Calculated properties

formula & space group & theory & average distance from the Li site to its 12 nearest neighbors [Å] \\
\hline
Li$_3$Os$_4$Si$_3$ & C2/m & PBEsol & 2.602 \\